Computed values

Formula  Symmetry  System  Theory  Result
CrMg<sub>2</sub>Mn<sub>3</sub>S<sub>8</sub>  R-3m  As<sub>S</sub> (next to 1 Mg and 3 Mn), 1 in every 16 substituted  r2SCAN-L  density of states within about 0.4 eV of the Fermi level 0.318 states/eV per atom; spin polarisation near the Fermi level 95.07 %; net spin moment of the cell 29 μB; largest spin moment on one atom 3.892 μB
C<sub>7</sub>Hf<sub>2</sub>Nb<sub>2</sub>Ta<sub>3</sub>  I4mm  B<sub>C</sub> (site 6 of 7), doped with 7.14% boron  GGA-PBEsol  density of states within about 0.4 eV of the Fermi level 0.300 states/eV per atom
La2AsSe  Pmmn  neutral La vacancy (next to 2 As and 4 Se), 32-atom cell  DFT-LDA  density of states within about 0.4 eV of the Fermi level 0.295 states/eV per atom
Al<sub>5</sub>Ba<sub>4</sub>CaSn  P-6m2  Zn<sub>Sn</sub>, 1 in every 4 substituted  GGA-PBEsol  density of states within about 0.4 eV of the Fermi level 0.467 states/eV per atom
In<sub>4</sub>Ni  R-3m  Zn<sub>In</sub> (12-fold site), 1 in every 28 substituted  DFT-LDA  density of states within about 0.4 eV of the Fermi level 0.466 states/eV per atom
Ti2IrNiCu2Al2  P-4m2  Cd substituting for Cu (site 1 of 2), 1 in 8  r2SCAN+rVV10  density of states within about 0.4 eV of the Fermi level 0.515 states/eV per atom
GaTi  P-1  neutral H<sub>i</sub>, simulation box of 32 atoms  HISS  density of states within about 0.4 eV of the Fermi level 0.500 states/eV per atom
Rh<sub>3</sub>Zn  I4/mmm  Hg<sub>Zn</sub>, 1 in every 8 substituted  GGA-PBEsol  density of states within about 0.4 eV of the Fermi level 0.909 states/eV per atom
C<sub>3</sub>Mo<sub>4</sub>Si  Pmm2  B<sub>C</sub> (site 2 of 3), doped with 8.33% boron  HISS  density of states within about 0.4 eV of the Fermi level 0.282 states/eV per atom
NiTi<sub>2</sub>Zn<sub>5</sub>  I4/mmm  neutral Ti<sub>Zn</sub> (next to 4 Ni and 8 Zn), simulation box of 32 atoms  optB86b-vdW  density of states within about 0.4 eV of the Fermi level 0.673 states/eV per atom
LaPd<sub>9</sub>Y<sub>2</sub>  P4/mmm  neutral N<sub>i</sub>, simulation box of 24 atoms  r2SCAN+D3(BJ)  density of states within about 0.4 eV of the Fermi level 0.229 states/eV per atom
Co<sub>2</sub>MnSn  P4/mmm  Ge<sub>Sn</sub>, doped with 25% germanium  BEEF-vdW  density of states within about 0.4 eV of the Fermi level 0.520 states/eV per atom; spin polarisation near the Fermi level 36.60 %; net spin moment of the cell 20.01 μB; largest spin moment on one atom 3.152 μB